Calculated properties

crystal	symmetry	case	method	remark	average DOS within approximately ±0.4 eV of the Fermi level [states/eV per atom]
TiMoSi	Pnma	neutral N interstitial (N_i), 24-atom cell	DFT-r2SCAN	-	0.516
NbMo5Pt2	P-4m2	-	DFT-PBEsol	-	1.048
YbZn11	I41/amd	-	DFT-r2SCAN	doubtful	0.940
ordered Zr0.5Ti0.5WSi4	C222	neutral Zr on the W site (Zr_W), 24-atom cell	DFT-r2SCAN	-	0.293
Sr2Pt4Al3Si	C222	-	DFT-r2SCAN	-	0.456
Bi2Te3-type diindium tritelluride	-	substitutional Ca on the In site (Ca_In), 1 in 14	rVV10	-	0.440
Hf6CoZn2	P-62m	substitutional Nb on the Hf site (Nb_Hf) (13-fold site), 16.7% Nb	DFT-r2SCAN	-	1.042
IrSn	P-3m1	substitutional Sb on the Sn site (Sb_Sn), 1 in 18	DFT-HSE06	-	0.310
Zr3Ti3GaSb2	P-62m	-	DFT (LDA)	-	0.646
TaNbIn	I4mm	neutral Ta vacancy (V_Ta), 27-atom cell	DFT-PBEsol	-	0.847
Ti5Se4	I4/m	substitutional Ir on the Ti site (Ir_Ti) (12-fold site), 1 in 15	vdW-DF-C09	-	0.788
TiNb3C2N2	R3m	substitutional O on the C site (O_C) (next to 3 Nb and 3 Ti), 1 in 8	OFR2	-	0.349